Calculated properties

* gas-phase ligand exchange Ir(EtCp)(CO)2 + AlH3 → IrH(CO)2 + AlH2(EtCp): ωB97X-D3(BJ) Ir-H distance (new bond, first product) 1.54 angstrom, Ir–H Mayer bond order in the first product (new bond) 0.97, first product's Hirshfeld charge on iridium -0.01 e, length of the newly formed Al–C bond in the second product 2.22 angstrom, Mayer bond index for the Al-C bond formed in the second product 1.87, Hirshfeld charge on Al in the second product 0.39 e